DFT results

- gadolinium zinc oxide (Gd3ZnO) (Pm-3m), (111) face, outermost layer a half layer of O, subsurface Gd3Zn: r²SCAN WF 3.56 eV
- barium iridium oxide (Ba2IrO6) (P63mc), (10-10) face, outermost layer a half layer of Ba, subsurface O: r²SCAN WF 4.38 eV
- calcium lanthanum rhodium nitride (CaLaRh2N2) (P-4m2), (001) face, outermost layer a half layer of Ca, subsurface RhN: r²SCAN WF 1.47 eV
- titanium germanide (TiGe) (Pnma), (100) face, outermost layer Ti, subsurface Ge: r²SCAN WF 3.13 eV
- Sr21In8Pb7 (Fm-3m), (110) surface, ending in Sr over 2 Pb, 2 Sr and 4 Sr: r²SCAN WF 3.24 eV
- MgNi2Sn (Fm-3m), (110) surface, ending in MgNi2Sn over MgNi2Sn: r²SCAN WF 4.21 eV
- La6Bi2Sb3Se (001) (C2/m), outermost layer La, subsurface Bi, La and Sb: r2SCAN+rVV10 WF 2.99 eV
- intermetallic SrPd2Bi2 (001) (P21/m), outermost layer a half layer of Sr, subsurface Pd: r2SCAN+rVV10 WF 2.32 eV
- V3CP (130) (Cmcm), outermost layer P, subsurface V: r²SCAN WF 4.34 eV
- Ti2MoC2 (C2/m), (010) surface, ending in Ti2MoC2 over Ti2MoC2: r²SCAN WF 3.94 eV
- Zr8C5N3 (01-12) (R-3m), outermost layer Zr4C2N2, subsurface Zr4C3N: r²SCAN WF 2.83 eV
- intermetallic Sc5Rh2In4 (110) (Pbam), outermost layer In, subsurface In and Rh: r²SCAN WF 4.12 eV